{"compound": "InGaZnO4", "space_group": "P2/m", "system": "interstitial O next to interstitial O, with its cations ordered, net spin 1 μB at charge -1 and 0 μB at charge -2", "method": "HISS", "remark": "one charge is never the lowest (negative U); the pair isn't bound at some charges; such values missed their lab check", "emission width at 0 K (hole capture at charge -2) [eV]": 0.51}